Calculated properties

HSE06 on r²SCAN geometries run on low-density amorphous structure of InGaZnO4 at 4.75 grams per cubic centimetre, Zn atom (bonded to 4 O; 3.57 Å from the defect) at an O vacancy (charge 0; the missing O was bonded to 3 In and 1 Ga; nearest metals In at 2.0 Å, Ga at 2.0 Å, In at 2.2 Å, In at 2.5 Å and Zn at 3.5 Å) (remark: such values missed their lab check; a learned potential made the glass; the sign means little, as η is near 1) finished: C_Q(⁶⁷Zn) = -21.0 MHz
ωB97M-V/SMD//B3LYP-D4 run on H2PO4⁻-promoted hydrolytic scission of the Si–N bond of the Si3N4 model cluster SiF3-NHSiH3 in water, with 3 extra explicit water molecules and 1 M etchant, via an associative route (remark: this method missed its lab check; in ωB97M-V/SMD it lies below a neighboring minimum, so is no barrier from that side) finished: TS4 Gibbs energy ΔG referenced to the separate reactants at 25 °C (transfer of hydrogen) = -35.9 kJ mol⁻¹, Gibbs energy of the seventh transition state relative to the separated reactants (H transfer, 25 °C) = -32.9 kJ/mol
r²SCAN ΔSCF run on ordered Hf0.5Zr0.5O2 in Pc, nearest-neighbor V_O–N_O pair, polar orthorhombic phase, Hf and Zr in alternate (001) planes, charge +1, on the O site with 2 Hf at 2.04 to 2.13 Å and 1 Zr at 2.17 Å and the O site with 2 Hf at 2.13 to 2.25 Å and 2 Zr at 2.13 to 2.26 Å, atom: O with 2 Hf at 2.04 to 2.15 Å and 2 Zr at 2.20 to 2.33 Å, 4.3 Å from the defect (remark: such values missed their lab check) finished: ΔEB(O 1s) relative to the same site in the perfect lattice = 0.55 eV, O 1s binding energy minus its site-averaged value in the defect-free lattice = 0.77 eV, initial-state contribution to the O 1s core-level shift relative to the same site in the perfect crystal = 0.53 eV, screening contribution to the O 1s binding-energy shift with respect to the corresponding site in the pristine crystal = 0.02 eV
DFT-PBEsol run on Hf4Al3 in P6/mmm, r²SCAN geometry finished: Sharvin conductance per unit area through the (0001) plane = 0.466 ×10¹⁵ S/m², Sharvin conductance per unit area through the (10-10) plane = 0.265 ×10¹⁵ S/m², Sharvin conductance per unit area through the (11-20) plane = 0.270 ×10¹⁵ S/m², Sharvin conductance per unit area through the (10-11) plane = 0.407 ×10¹⁵ S/m²
DFT-PBEsol run on BaCu2Sb2 in P4/nmm, r²SCAN geometry finished: Sharvin conductance per unit area through the (001) plane = 0.185 ×10¹⁵ S/m², Sharvin conductance per unit area through the (100) plane = 0.480 ×10¹⁵ S/m², Sharvin conductance per unit area through the (110) plane = 0.418 ×10¹⁵ S/m², Sharvin conductance per unit area through the (101) plane = 0.452 ×10¹⁵ S/m², Sharvin conductance per unit area through the (111) plane = 0.407 ×10¹⁵ S/m²
HSE06 on r²SCAN geometries run on In2O3 in the amorphous phase, O atom (bonded to 3 In; 2.60 Å from the defect) at an O vacancy holding two H (charge 0; as two H on metals; the missing O was bonded to 4 In; nearest metals In at 2.0 Å, In at 2.1 Å, In at 2.9 Å, In at 3.2 Å and In at 3.6 Å) (remark: such values missed their lab check; a learned potential made the glass; the structure isn't a minimum in HSE06) finished: C_Q(¹⁷O) = 5.46 MHz
PBE0-D3(BJ) run on gaseous RuCp(dmpd), dmpd: 2,4-dimethylpentadienyl finished: permanent electric dipole moment = 1.22 D, E(HOMO) = -5.73 eV, calculated frontier orbital energy gap = 5.50 eV, zero point energy = 646.4 kJ mol⁻¹, entropy at 298 K and standard pressure = 462 J/(mol K), harmonic wavenumber of the strongest infrared band = 3132 cm⁻¹
RPBE//r²SCAN+rVV10 run on otherwise clean GaN(10-10), reaction CH3* + H* → CH4(g) (recombinative desorption) at two bonded surface atoms (Al-CH3 and N-H), 1.32 nm² cell (remark: r2SCAN+rVV10 missed its lab check on barriers) finished: Ea = 1.89 eV
scalar-relativistic MP2 run on isolated neutral C–Na diatomic system, lowest-lying state found, measured from the free-atom dissociation limit (remark: not checked against measurements) finished: interaction potential at an internuclear distance of 0.3 Å = 740.6 eV, interaction potential at an internuclear distance of 0.35 Å = 525.0 eV, interaction potential at an internuclear distance of 0.4 Å = 376.0 eV, interaction potential at an internuclear distance of 0.45 Å = 272.3 eV, interaction potential at an internuclear distance of 0.5 Å = 199.7 eV, interaction potential at an internuclear distance of 0.6 Å = 111.7 eV
DFT-PBEsol run on β-Si3N4(0001) with 6.0 NH2 and 6.0 NH per nm², band of the antisymmetric Si-N stretch of NH bonded to two Si (one mode per cell) at the reacting site after the step N-H* + SiMe3Cl → N-SiMe2Cl* + CH4, 1.5 nm² cell (remark: such values missed their lab check in r2SCAN+rVV10; the product may have lower forms) finished: vibrational frequency in the harmonic approximation = 988 cm⁻¹
r²SCAN+rVV10 run on bare W(110) surface, reaction LaCp3 → C15H14La* + H* (by C-H scission; LaCp3 = tris(cyclopentadienyl)lanthanum), cell footprint 1.13 nm² (remark: crowded by its periodic images) finished: Bader charge on the reacting W atom in the transition state = 0.34 e, Bader charge on the reacting C atom in the transition state = -0.43 e, Bader charge on the reacting H atom in the transition state = -0.15 e
r²SCAN+rVV10 run on cubic rocksalt (B1) GaN doped with hafnium on 12.5% of the cation sites, charge-balanced by vacancies on 4.17% of the cation sites, cell and ions relaxed to zero stress, single Ga40Hf6N48 SQS cell finished: mean net Bader charge of Hf = 2.45 e, mean net Bader charge of Ga = 1.73 e, mean net Bader charge of N = -1.75 e
LAK on r²SCAN geometries run on amorphous In-Ga-Zn oxide (In:Ga:Zn = 3:1:2), O atom (bonded to 1 In, 1 Ga and 1 Zn at 1.84 to 2.06 Å), defect-free, quenched sample 5 (remark: such values missed their lab check; a learned potential made the glass) finished: C_Q(¹⁷O) = 5.22 MHz
r²SCAN ΔSCF on r²SCAN+rVV10 geometries run on (2×2)-O_hcp/Ru(0001) at θ_O = 0.25, I atom (bonded to 3 Ru of the surface; one of 3 alike) of reacted TiI4 (split into ITi (on O and Ru) and 3 × I (on Ru)), adsorbed at a surface density of 0.99 × 10¹⁴ per cm² (remark: its lab check passed, but had no case like this; other products may be lower) finished: iodine 3d5/2 electron binding energy below the Fermi level after calibration against a single experimental peak = 619.66 eV
r²SCAN+rVV10 run on H-terminated GaN(0001) apart from the reaction site, reaction NH2* + H* → NH3(g) (recombinative desorption) at two neighbouring top atoms (In-NH2 and Ga-H), θ_H = 0.75 ML, cell area 1.05 nm² (remark: this method missed its lab check on barriers; the surface rearranged as it relaxed) finished: Ea = 2.04 eV, Eb,rev referenced to the adsorbed products = 1.76 eV, overall activation energy, largest rise from any state to a later one, with desorption included = 2.18 eV
RPBE//rev-vdW-DF2 run on the reaction Al(CH3CH(CH2)CH3)2Cl* → Al(CH3CH(CH2)CH3)2* + Cl* on Al-terminated γ-TiAl(110) finished: forward activation barrier from the adsorbed reactant = 0.15 eV, transition-state level on the energy profile, with the gas-phase reactant as zero = 0.05 eV
HSE06 ΔSCF on r²SCAN geometries run on amorphous multicomponent oxide with In, Ga and Zn cations in a mole ratio of 1:2:1, Ga atom (with a share of the trapped electrons; neighbours O at 1.84, 1.86 and 1.89 Å; nearest metal In at 2.67 Å; 4.7 Å from the defect) at interstitial H (charge -1; as a hydroxyl; nearest metals Ga at 2.4 Å, In at 2.5 Å, Ga at 3.0 Å, In at 3.3 Å and Ga at 3.3 Å) (remark: not checked against measurements; a learned potential made the glass; metals trap two of the electrons, and in HSE06 such forms are almost never as stable as charge +1; includes a lasting rearrangement of the glass; without the cell's charged background, about 0.2 eV higher per unit of positive charge) finished: Ga 2p binding energy relative to the average for gallium in the defect-free film = -0.17 eV
DFT-HSE06 run on C40 molybdenum disilicide, P_i center, Δμi = 0 for all elements, relative to the elemental phases (remark: an unsure finite-size correction; a lower state may be missing; not checked against measurements) finished: formation energy (EF = Eg/2) = 6.81 eV, energetically most favorable charge state, Fermi level halfway between VBM and CBM = -1 e, defect formation energy ΔHD,q (q = -1, EF = EV) = 7.08 eV
r²SCAN+rVV10 run on GeO2 glass, reaction Ge-O + H2 → Ge-H + H-O of one molecule with one Ge-O bond, mean of representative bonds, n = 3 (remark: barely checked against measurements; a learned potential made the glass; probably about 0.2 eV too low, to judge by coupled cluster on molecules; reducing the cations instead may be far more favourable) finished: energy of the transition state with respect to the separated reactants (free molecule and glass) = 2.00 eV, barrier to reaction from the molecule's energetically most favourable state beside the bond = 2.09 eV
ωB97M-V without VV10//ωB97X-D3(BJ) run on gaseous CF3CH2I, name: 1,1,1-trifluoro-2-iodoethane finished: net dipole moment = 1.81 D
RPBE//rev-vdW-DF2 run on SiClF3(ads) → SiClF2(ads) + F(ads) on Si-terminated PtSi(011) (axes b < a < c) finished: transition-state level on the energy profile, with the gas-phase reactant as zero = 1.20 eV
DFT-r2SCAN run on indium zinc oxide (amorphous, 5 In per 1 Zn), O atom (bonded to 3 In; 3.55 Å from the defect) at interstitial H (charge +1; as a hydroxyl; nearest metals In at 2.4 Å, Zn at 2.5 Å, In at 2.6 Å, Zn at 2.9 Å and In at 3.2 Å) (remark: such values missed their lab check; a learned potential made the glass) finished: C_Q(¹⁷O) = 5.80 MHz, η (EFG) = 0.82
a collision-limit estimate on CCSD(T)//PBE0-D3(BJ) run on gas-phase reaction Sb(OiPr)3 → Sb(OiPr)2 + OiPr (remark: not checked against measurements) finished: log10 k∞ (s⁻¹), upper bound, 200 °C = -16.7, log10 k∞ (s⁻¹), upper bound, 300 °C = -10.2, log10 k∞ (s⁻¹), upper bound, 400 °C = -5.7
HSE06 on r²SCAN+rVV10 geometries run on polar Pca2₁ phase of ZrO2 with 6.25 cat.% Ti, ε = -2% (biaxial), (001) film, Zr30Ti2O64 SQS supercell, uniform P reversal, spacer and polar layers trading places (remark: not checked against measurements) finished: polarisation switching barrier = 42.0 meV per formula unit